First-principles data

Formula  Space group  Method  Alloy formation enthalpy from the F4̄3m parent compounds HgS and HgSe [meV per atom]
Hg4Se3S  P-43m  PBE  3.585